Simulation summary

Task: estimate the DFT-LDA result for rhombohedral Sr2Ir3Rh (R-3m, rhombohedral) (remark: doubtful: it includes the strain energy of another functional's geometry).
Answer: formation energy -0.24 eV/atom

Q: What does DFT (PBEsol) give for cubic ScIrCoSn (F-43m, cubic)?
A: The formation energy is -0.56 eV/atom.

Task: estimate the HSE06 hybrid DFT result for orthorhombic W2Ru2CuNi3 (Fmmm, orthorhombic).
Answer: formation energy 0.14 eV/atom

Q: What does r2SCAN meta-GGA give for Ti3Al (P63/mmc)?
A: The formation energy is -0.31 eV/atom.
Experiment gives it a formation enthalpy of -101.2 kJ/mol, or -0.26222 eV/atom (from fcc Al and alpha-Ti).

Task: estimate the vdW-DF-C09 result for rhombohedral Ti3CrCuTe8 (R3m, rhombohedral) (remark: doubtful: it includes the strain energy of another functional's geometry).
Answer: formation energy -0.45 eV/atom

Q: What does PET-OMat-S+D3(BJ) (machine-learned potential) give for trigonal ordered Sc0.375In0.25Al0.375N (P3m1, trigonal)?
A: The formation energy is -1.17 eV/atom.

Task: estimate the r2SCAN+SOC result for hexagonal PtAu3 (P-6m2, hexagonal) (remark: doubtful: it includes the strain energy of another functional's geometry).
Answer: formation energy 0.03 eV/atom

Task: estimate the r2SCAN+D4 result for a sheet of BiSbSeTe2 (R-3m) (1 layer).
Answer: formation energy -0.22 eV/atom

Task: estimate the MACE-MPA-0 (machine-learned potential) result for orthorhombic ZrTi2N4 (Cmcm, orthorhombic).
Answer: formation energy -1.50 eV/atom

Task: estimate the BLYP result for monoclinic LaZnAl (C2/m, monoclinic) (remark: doubtful: it includes the strain energy of another functional's geometry).
Answer: formation energy -0.47 eV/atom

Task: estimate the PET-OMat-S (machine-learned potential) result for orthorhombic Ti4Cu3Ag3 (Amm2, orthorhombic) (remark: not the ground state).
Answer: formation energy 0.05 eV/atom

Task: estimate the PET-OMat-S (machine-learned potential) result for hexagonal ScAgZn4 (P63mc, hexagonal).
Answer: formation energy -0.20 eV/atom

Task: estimate the vdW-DF-C09 result for monoclinic ordered Ga0.75Al0.25P0.75As0.25 (Pm, monoclinic) (remark: doubtful: it includes the strain energy of another functional's geometry).
Answer: formation energy -0.40 eV/atom

Task: estimate the HSE06 hybrid DFT result for monoclinic CrFeSb4 (P2/m, monoclinic) (remark: doubtful: it includes the strain energy of another functional's geometry).
Answer: formation energy 0.03 eV/atom

Task: estimate the DFT (PBEsol) result for cubic V3SbRh12 (Im-3m, cubic).
Answer: formation energy -0.36 eV/atom

Q: What does r2SCAN meta-GGA give for orthorhombic V3IrRh (Cmmm, orthorhombic)?
A: The formation energy is -0.33 eV/atom.

Q: What does HSE06 hybrid DFT give for tetragonal TiZn (P4/mmm, tetragonal) (remark: doubtful: it includes the strain energy of another functional's geometry)?
A: The formation energy is -0.15 eV/atom.

Q: What does PET-OMAD-S (machine-learned potential) give for orthorhombic TaAg3Pt5 (Imm2, orthorhombic)?
A: The formation energy is -0.21 eV/atom.

Q: What does DFT (PBEsol) give for tetragonal RbK2ReO4 (I-4, tetragonal)?
A: The formation energy is -1.68 eV/atom.

Q: What does rVV10 give for Ga2Te4Se (C2/m)?
A: The formation energy is -0.19 eV/atom.

Task: estimate the r2SCAN meta-GGA result for tetragonal KLaNb2O6 (I-42m, tetragonal).
Answer: formation energy -3.03 eV/atom

Task: estimate the r2SCAN+SOC result for VHf2TaC4 (R-3m) (remark: doubtful: it includes the strain energy of another functional's geometry).
Answer: formation energy -0.87 eV/atom

Q: What does r2SCAN+D3(BJ) give for a two-dimensional structure of rhombohedral GeP (R3m, rhombohedral) (1 layer thick)?
A: The formation energy is 0.04 eV/atom.

Q: What does HSE06 hybrid DFT give for monoclinic GaAlBAs2P (C2, monoclinic)?
A: The formation energy is -0.26 eV/atom.

Task: estimate the DFT (PBEsol) result for Ca2Au4AgGa3 (P-4m2).
Answer: formation energy -0.51 eV/atom

Q: What does r2SCAN meta-GGA give for cubic Cr12PdRh3 (Fm-3, cubic)?
A: The formation energy is 0.35 eV/atom.

Task: estimate the r2SCAN+SOC result for tetragonal W4Pt5Cu (P4/mmm, tetragonal) (remark: doubtful: it includes the strain energy of another functional's geometry).
Answer: formation energy -0.18 eV/atom

Task: estimate the DFT (PBEsol) result for Ag6SiGeTe8 (Pm).
Answer: formation energy -0.02 eV/atom

Task: estimate the MACE-MPA-0 (machine-learned potential) result for SrPdO3 (Cmcm).
Answer: formation energy -1.54 eV/atom

Task: estimate the SevenNet-0 (machine-learned potential) result for orthorhombic ordered Hf0.25Zr0.5Ti0.25O2 (Imm2, orthorhombic).
Answer: formation energy -3.31 eV/atom

Q: What does PET-OMat-S (machine-learned potential) give for monoclinic Zn6S2SeTe3 (Cm, monoclinic)?
A: The formation energy is -0.59 eV/atom.

Q: What does AM05 give for hexagonal Ta3W3Si2Ge (P-62m, hexagonal) (remark: doubtful: it includes the strain energy of another functional's geometry)?
A: The formation energy is -0.34 eV/atom.